Crystal; Space group; Functional; Remark; net spin moment [μB per atom]
LaPd2Ga2; P4/nmm; r²SCAN; -; 0.00
Ga2SnS; I-42d; r²SCAN; -; 0.00
Cu2GeTe2S; Imm2; r²SCAN; -; 0.00
Sc2AsTe; R-3m; r²SCAN+rVV10; -; 0.00
HfCu5Al7; Imm2; r²SCAN; -; 0.00
Ta2W; I4/mmm; r²SCAN; -; 0.00
Cd(NO3)(OH)·H2O; Pbca; HSE06+D3; -; 0.00
Ac3Pt5; P-62m; r²SCAN; -; 0.00
RhPd23Sb12Te12; R3; r²SCAN; -; 0.00
CaIr2O6; P-31m; r²SCAN; the magnetic order is undecided; 0.00
HfGeTe4; Cmc21; vdW-DF3-opt2; -; 0.00
Sc2HfO5; Pnma; HSE; -; 0.00
VIn15Sb8P8; C2; r²SCAN+rVV10; -; 0.00
inverse trirutile Mn2TeO6; P42/mnm; HSE; -; 0.00
Rb2Au3Ga2; P21/c; r²SCAN; -; 0.00
Ru3Pd; Fm-3m; r²SCAN; -; 0.62
Ba7BeSn12O32; Cm; r²SCANh; -; 0.00
NaBaYSe3; Cmcm; HSE; -; 0.00
La3Sb2S; Fddd; r²SCAN+rVV10; -; 0.00
NbMn2Ni9; P4/mmm; r²SCAN; the magnetic order is undecided; 0.94
LaNdZr2O7; Imma; r²SCAN; 4f moments left out; 0.00
RhZr4N3; P63/mmc; r²SCAN; -; 0.00
RbLi2AsSe4; I-42m; r²SCAN+rVV10; -; 0.00
La6BiO12; R-3; r²SCAN; -; 0.05
HfTi6N7; R-3; r²SCAN; -; 0.00
MgZnTe2; P-4m2; r²SCAN+rVV10; -; 0.00
TlCrO3; Pnma; r²SCAN+U; -; 0.00
Sr3PbZr4(AsO4)8; C2; GGA-PBEsol; -; 0.00
In16SbAs15; I-43m; r²SCAN+rVV10; -; 0.00
CaLaGaTiO6; Pc; r²SCAN+U; -; 0.00
Hf7TiO16; P1; r²SCAN; -; 0.00
TaNbO4; C2/m; HSEsol; -; 0.00